Computed values

r2SCAN ΔSCF on r2SCAN+rVV10 geometries run on pristine monoclinic HfO2(001), C atom (bonded to H, 2 C and Co; one of 5 alike) of intact adsorbed CoCp(CO)2, at a coverage of 0.95/nm² (remark: not checked against measurements; the surface is metastable, as it has a lower form; a bond of the surface opens; less sure, as electrons probably drifted into a level that the hole pulls down) finished: core-level C 1s binding-energy shift (relative to C bonded to H, 2 C and Co in gaseous CoCp(CO)2) = -0.92 eV, final-state (screening) part of the C 1s shift (relative to C bonded to H, 2 C and Co in gaseous CoCp(CO)2) = -1.26 eV